Simulation summary

compound; space group; system; expt.; functional; remark; result
orthorhombic Au3Ca6Pd2Sb; Immm; -; -; OFR2; -; V/N 23.1 Å3/atom
orthorhombic F3HSi; Cmc2_1; at p = 3 GPa; -; rVV10; without LO-TO splitting; highest optical phonon frequency at Γ 2369 cm^-1
orthorhombic Al2SSe2; Imm2; -; -; DFT (r2SCAN); without LO-TO splitting; highest optical phonon frequency at Γ 493 cm^-1
orthorhombic GePtS2Se2; Imm2; same cell size and shape as SnPtS2Se2; -; DFT (r2SCAN); -; "average distance from each atom to its closest neighbor 2.465 Å; Ge-site bond length averaged over the 6 nearest neighbours 2.551 Å"
tetragonal GeO2; I4_1/amd; -; GeO2 (phase not stated): formation enthalpy -580 kJ/mol, or -2.004 eV/atom (298 K); MS-PBEl; -; heat of formation -1.53 eV atom⁻¹
triclinic Pt5Si; P-1; -; -; DFT (r2SCAN); -; V/N 15.2 Å3/atom
monoclinic AsLa4NSb2; P2/m; -; -; DFT-LDA; -; V/N 27.5 Å3/atom
AlNbO4; I-4m2; started as I-4m2; -; DFT (r2SCAN); doubtful; conduction-band effective mass 0.58 m0
NaBaAgSnTe3S; P1; -; -; DFT (r2SCAN); doubtful; "average high-frequency dielectric constant 6.760; long-wavelength index of refraction (isotropic average) 2.600"
monoclinic AgGaO5S; C2/c; same cell size and shape as AgInSO5; -; DFT (r2SCAN); -; "average distance from each atom to its closest neighbor 1.698 Å; Ga-site bond length averaged over the 2 nearest neighbours 1.903 Å"
tetragonal DyIrSi3; I4mm; +1% axial strain in the [100] direction; unstrained DyIrSi3 (I4mm): ordered moment 8.7 μB (for Dy, average moment, incommensurate modulated structure, 161Dy Mossbauer); hybrid DFT (HSE06); -; "D(E) averaged from about 0.2 eV below to about 0.2 eV above E_F 0.214 states/eV per atom; spin polarization around the Fermi energy -1.56 %; highest spin moment of any atom 5.024 μB"
tetragonal BaMoO4; -; +2.4% axial strain in the [100] direction; unstrained BaMoO4 (scheelite, I41/a): optical gap 4.5 eV (powder, ball-milled 5 h at 500 rpm, crystallite size 24 nm, UV-Vis absorption); hybrid DFT (HSE06); -; calculated minimum direct band gap 5.549 eV
hexagonal FeIn; P6/mmm; -; -; DFT (PBEsol); -; V/N 17.4 Å3/atom
tetragonal Bi2In4PSb; I-4; -; -; DFT-LDA; -; bulk modulus B 48 GPa
MoPt2-type CrNi2; Immm; -; -; HISS; -; V/N 10.3 Å3/atom
gamma'-CMo; P6_3/mmc; at p = 8 GPa; -; PET-OMat-S (machine-learned potential); -; V/N 10.2 Å3/atom